Simulation summary

compound; symmetry; system; theory; calculated energy band gap [eV]; experiment
Ba2Pd4GaSn; Pnnm; -; r²SCAN+rVV10; 0.00; -
SrZrO3; P4/mbm; -; GW (G0W0@r²SCAN); 5.44; -
rhombohedral ScAl(BO3)2; No. 148; -; r2SCAN; 4.97; -
Cs2NaGaBr6; Fm-3m; -; HSE06; 2.68; -
Ni4PdPt; P4/mmm; -; r2SCAN; 0.00; -
YHfF7; Ama2; -; TASK; 8.79; -
arsenopyrite-type FeAsTe; -; -; r²SCAN+rVV10; 0.00; -
triclinic Ca3Ni5Ga; No. 2; nonmagnetic calculation; r2SCAN; 0.00; -
orthorhombic GeH4; No. 20; -; r²SCAN+D4; 2.87; -
hexagonal Y6PtSb2; No. 189; -; r2SCAN; 0.00; -
orthorhombic B2O3; No. 43; -; HSE06; 7.51; B2O3 (amorphous): optical gap 7.2 eV (UV absorption edge)
orthorhombic HfFeP; No. 62; -; r2SCAN; 0.00; -